Q: What does ωB97X-D3(BJ) give for gaseous ReF2 (name: rhenium difluoride)?
A: The charge on the Re atom from Hirshfeld population analysis (HPA) is 0.61 e, the charge on each fluorine atom by Hirshfeld partitioning is -0.30 e, the Hirshfeld spin population on the Re atom is 4.65 and the Hirshfeld spin population on each F atom is 0.17.